Computed values

| Formula | Space group | System | Theory | net Bader charge of fluorine [e] | Shortest F-Co interatomic distance [Å] | z(F) − z(topmost host atom) [Å] | Local magnetic moment on F [μB] |
|---|---|---|---|---|---|---|---|
| Co | P63/mmc, hexagonal | decohesion at a (0001) layer of interstitial fluorine atoms, F coverage 4.78 atoms nm⁻² or 1 per 4 primitive 1×1 cells, no net cell charge, cleavage through a 1.98 Å interlayer gap, F on the relaxed free surface after separation | PBEsol | -0.67 | 2.034 | 1.42 | 0.12 |